Simulation summary

Crystal, Space group, Case, Method, Density of states within about 0.4 eV of the Fermi level [states/eV per atom]
Zr2InAl, P4/mmm, "Si substituting for Al, 1 in 8", DFT-LDA, 0.664